crystal & space group & system & method & remark & near-Fermi-level density of states (DOS, window half-width ≈ 0.2 eV) [states/eV per atom] \\
\hline
Pd$_{5}$Zn$_{4}$Al intermetallic & #123 & (110) surface, 4.4 Å film & HSE12s & - & 0.361 \\
MgPdAuZn intermetallic & #216 & (110) surface, 11.1 Å film & GGA-PBEsol & doubtful & 0.361 \\
yttrium nickel germanide (YNiGe$_{2}$) & #63 & (001) surface, 6.2 Å film & r²SCAN & - & 0.754 \\
CaInF6 & Fm-3m & (001) surface, 17.2 Å film & vdW-DF3-opt1 & - & 1.947 \\